DFT results

| crystal | symmetry | case | theory | result |
|---|---|---|---|---|
| diamond cubic Sn | - | +1.5% uniaxial strain along [111] | PET-MAD-S 1.6 (machine-learned potential) | energy relative to the unstrained structure 1.580 meV atom⁻¹; uniaxial stress σ (positive in tension) 0.940 GPa |
| CGeSi2 | I-42d, tetragonal | +2% biaxial strain in the (001) plane | DFT (LDA) | energy relative to the unstrained structure 8.683 meV atom⁻¹; average in-plane stress (tensile positive) 4.686 GPa |
| Fe2Ni4PdPt | Amm2, orthorhombic | -1% uniaxial strain along [001] | PET-OMat-S (machine-learned potential) | energy relative to the unstrained structure 0.526 meV atom⁻¹; uniaxial stress σ (positive in tension) -1.368 GPa |
| Cd2SeTe | P-4m2, tetragonal | -1.5% biaxial strain in the (001) plane | DFT-PBE | energy relative to the unstrained structure 2.048 meV atom⁻¹; average in-plane stress (tensile positive) -0.636 GPa |